First-principles data

RPBE//r2SCAN+rVV10 run on otherwise pristine mixed-dimer InP(001)(2×4), reaction AsH2C(CH3)3(g) + Cl* → AsHC(CH3)3* + HCl(g) (exchange with a surface group; the molecule's H atom bonds to the surface group's Cl atom, and the rest of the molecule stays on the surface) at a surface In atom, adsorbate on an adjacent P: H, cell area: 2.77 nm² (remark: not checked against measurements) finished: ΔE_ads of the pre-reaction complex (negative when bound) = 0.02 eV, E_rxn (non-interacting reactants to non-interacting products) = 1.42 eV, energy of reaction with all products still adsorbed, relative to the isolated reactants = 1.46 eV, desorption energy of the gas-phase product = -0.04 eV
HSE06-D3(BJ)//r2SCAN+rVV10 with a ωB97M-V cluster correction run on α-cristobalite SiO2(101) with a single-silanol surface concentration of 4.9 × 10¹⁴ cm⁻², reaction O-SiMe(OMe)2* + H2O → O-SiMe(OH)(OMe)* + MeOH (co-reactant's ligand exchange; following O-H* + SiMe(OMe)3 → O-SiMe(OMe)2* + MeOH; the grafted Si is bonded to one O of the surface), 1.63 nm² surface cell (remark: not checked against measurements) finished: ΔE_ads of the pre-reaction complex (negative when bound) = -0.70 eV, E_rxn (non-interacting reactants to non-interacting products) = 0.12 eV, energy of reaction with all products still adsorbed, relative to the isolated reactants = -0.68 eV, desorption energy of the gas-phase product = 0.80 eV
r2SCAN+rVV10 run on clean Ge(001) 2×1, reaction H2S(g) → SH* + H* (dissociative adsorption) at the two atoms of one dimer (bare Ge and bare Ge), surface cell area 2.56 nm² (remark: not checked against measurements) finished: adsorption energy of the reactant before it reacts (negative values mean binding) = -0.79 eV, E_rxn (product vs. separated reactants) = -1.73 eV
RPBE//r2SCAN+rVV10 run on β-ZrF4(100), ligand transfer F* + TiCl4 → Cl* + TiFCl3, which hands Cl to a top Zr atom (originally bonded to 6 F; already with 2 Cl in place of as many F), 1.54 nm² cell (remark: not checked against measurements) finished: ΔE_ads before reaction (negative if bound) = 0.80 eV